First-principles data

| formula | symmetry | case | experimental value | theory | remark | result |
|---|---|---|---|---|---|---|
| Ti2Ta2Ru3Cu | R3m | (11-20) surface, 8.7 Å film | - | HSE06 | - | density of states within about 0.2 eV of the Fermi energy 0.485 states/eV per atom |
| Au2Ca4Ge | R-3m, #166 | - | - | r2SCAN+SOC | - | density of states within about 0.4 eV of the Fermi energy 0.378 states/eV per atom |
| Pd2MgAs(001) surface | Cmcm, #63 | 7.2 Å slab | - | r²SCAN | - | electron work function 4.16 eV |
| CdSbO3 | R3, #146 | neutral F at an interstitial site (F(i)), supercell size: 30 atoms | - | r²SCAN | - | max. displacement of host atoms 0.392 Å |
| TiMnCu4In2 | P4/mmm | Mo substituting for Ti, 1 in 4 | - | r²SCAN | - | substitution energy 1.68 eV |
| Al4NiSc2Si2 | - | slab cut parallel to the (001) plane, ≈9-Å-thick layer, indices in the ordered crystal's lattice basis | - | PBEsol | - | electron work function 3.32 eV |
| ZrTi3Ge2 | Fmm2 | - | - | PBEsol | doubtful: it relaxed to a cell whose proportions differ from the given one's by over 8% | volume 16.7 Å³/atom |
| GaInO3 II | - | Pb atom occupying an In lattice site (Pb(In)), 25% Pb-doped | undoped GaInO3 (β-Ga2O3 type, C2/m): band gap = 3.3 eV (approximate) | HSE06 | - | calculated largest spacing between adjacent energy levels near the Fermi level 1.012 eV; calculated electronic gap between occupied and empty levels 0.000 eV |
| TaNb2W5 | I4/mmm | Sc substituting for Ta, 1 in 4 | - | PBEsol | - | substitution energy 1.32 eV |
| Zn6Au8TiHf | Cmmm, #65 | - | - | WC | - | density of states within about 0.4 eV of the Fermi energy 0.456 states/eV per atom |
| rock-salt GaP(001) surface | Fm-3m, #225 | 12.7 Å slab | - | PBEsol | - | density of states within about 0.2 eV of the Fermi energy 0.591 states/eV per atom |
| SnRh4Mg2Ge | P4/mmm, #123 | neutral C at an interstitial site (C(i)), 32-atom cell, chemical potentials of the pure elements | - | BEEF-vdW | doubtful: it includes the strain energy of another functional's geometry | ΔE_f 3.51 eV |
| GaPdLa | P31m, #157 | In atom occupying a Ga lattice site (In(Ga)), 1 in every 9 substituted | - | r2SCAN+SOC | doubtful: it includes the strain energy of another functional's geometry | substitution energy 0.06 eV |
| Rh3WMg2 | P4/mmm, #123 | neutral Mg vacancy (V(Mg)), 24-atom cell, chemical potentials of the pure elements | - | optPBE-vdW | doubtful: it includes the strain energy of another functional's geometry | ΔE_f 2.41 eV |
| BaCaS2 | P63/mmc | (11-20) surface, 4.2 Å film | - | r²SCAN | - | surface formation energy 0.59 J m⁻² |
| Hg2SiTe4 | I-42m | (101) surface, 5.6 Å film | - | r²SCAN | - | ionization potential (IP) 5.49 eV |